Simulation summary

formula, symmetry, system, theory, remark, solute–vacancy binding energy (positive = attractive) [eV]
RuTi, Pm-3m, "Rh migration by the vacancy mechanism, on Ru's site, paired with a vacancy of Ru", RPBE on r²SCAN geometries, not checked against measurements, 0.09
titanium disilicide, Fddd, "vacancy-mediated rhodium diffusion, Rh substituting for Si with an Si vacancy as the initial state, lowest-energy solute-vacancy complex placing Rh on an Ti site, a < b < c setting", RPBE on r²SCAN geometries, not checked against measurements; the host rearranges differently round the pair and the lone vacancy, 1.13
tungsten semicarbide, P3̄1m, "vacancy-mediated tantalum diffusion, on the W sublattice, in a pair with one W vacancy", optB86b-vdW on r²SCAN geometries, not checked against measurements, 0.04
niobium diboride, P6/mmm, "vacancy-mediated gallium diffusion, on the Nb sublattice, in a pair with one Nb vacancy", optB86b-vdW on r²SCAN geometries, not checked against measurements, 0.35